{"formula": "cubic boron arsenide", "measured": "density = 5.22 g/cm³", "xc": "r2SCAN meta-GGA", "crystal density [g/cc]": 5.20, "decomposition energy ΔEd (compound minus competing phases) [meV atom⁻¹]": 19, "E_coh [eV per atom]": 4.63}
{"formula": "Ce3P2Te", "sg": "P-3m1", "xc": "r2SCAN meta-GGA", "remark": "the magnetic order is undecided", "maximum local magnetic moment [μB]": 1.00, "magnetization [T]": 0.00, "magnitude of the spin polarisation P at the Fermi energy [%]": 0.00}
{"formula": "Cs3AlTe3", "sg": "P21/c", "xc": "r2SCAN+rVV10", "crystal density [g/cc]": 4.33, "decomposition energy ΔEd (compound minus competing phases) [meV atom⁻¹]": -68, "E_coh [eV per atom]": 3.12}
{"formula": "ScIn", "sg": "P4/mmm", "xc": "r2SCAN meta-GGA", "net magnetization [μB per atom]": 0.00}
{"formula": "Cu2CdGeSe3S", "sg": "Cm", "xc": "r2SCAN+rVV10", "crystal density [g/cc]": 5.51, "decomposition energy ΔEd (compound minus competing phases) [meV atom⁻¹]": 8, "E_coh [eV per atom]": 3.53}
{"formula": "Li2PdAl", "sg": "F-43m", "xc": "r2SCAN meta-GGA", "bulk elastic modulus [GPa]": 73}
{"formula": "V2Mn4Al3", "sg": "P-3m1", "case": "(10-13) surface", "xc": "r2SCAN meta-GGA", "oxygen adsorption energy calculated with the r²SCAN functional [eV]": -2.226}
{"formula": "BaSr7Al12O24Se2", "sg": "R3m", "xc": "HSE06 hybrid DFT", "atomic volume [A^3/atom]": 17.7}